Simulation summary

Formula	Case	Functional	Remark	Shortest bond from adsorbate C to surface Ta [Å]	Shortest bond from adsorbate H to surface Ta [Å]	Maximum adsorption-induced C–H bond length change [Å]	Largest adsorption-induced change in C-C bond length [Å]
C2H6 adsorbate on the unpassivated Ta-terminated θ-TaN(0001) surface	coverage 1.12 × 10¹⁴ cm⁻², molecular state	r2SCAN+rVV10	the surface is metastable, as it has a lower form	2.73	2.29	0.030	-0.007